Calculated properties

crystal; symmetry; method; electronic density of states near the Fermi level (within about 0.2 eV) [states/eV per atom]
LaIrSi3; I4mm; DFT (PBEsol); 0.323